First-principles data

formula	case	theory	mean separation of the defect's silicon atom from 4 neighbouring silicon atoms [Å]
4H-SiC	Si–vacancy complex (Si_C–Va_C), 4H polytype, charge +1, C1 symmetry	RPBE at r²SCAN's lattice	2.190